Computed values

## CHfNV (#160)
r²SCAN results
V/N: 10 A^3/atom

## chromium disilicide (CrSi₂) (#123)
WC results
remark: not the ground state
magnetic moment: 0.5 Bohr magnetons per atom

## Nb₄P₅ (#87)
PBEsol results
calculated bandgap: 0.0 eV

## MoS₄Te₂W₂ (#8), +2% strain applied along the [010] axis
HSE12s results
calculated direct gap E_g,dir: 1.719 eV

## AuPd₂Pt (#123)
PET-OMat-S (machine-learned potential) results
elastic stiffness constant C44: 56.39 GPa
Poisson's ratio (Hill): 0.395
isotropic aggregate V_P: 3.778 km/s
transverse sound velocity v_t of the polycrystalline aggregate: 1.571 km/s
θ_D from the mean sound velocity: 210.2 K

## Fe₃Pd₃Pt₂ (#115), keeping the Fe₃Pt₂Ni₃ lattice
r²SCAN results
density of states N(E) averaged over approximately E_F ± 0.2 eV: 0.627 states/eV per atom
spin polarization P close to the Fermi level: -52.44 %
largest atomic spin magnetic moment: 3.153 μ_B

## BaBiSbB2O7 (R3)
HSE06 results
formation energy: -2.1 eV/atom

## PtS₆TiV (#8)
r2SCAN+D3(BJ) results
crystallographic density D_x: 4.818 g/cm3
mean nearest-neighbour (NN) spacing: 2.345 Å
cell parameter a: 12.84 Å
lattice parameter b: 3.396 Å
unit cell dimension c: 8.030 Å
interaxial angle β in the conventional cell: 106.9 deg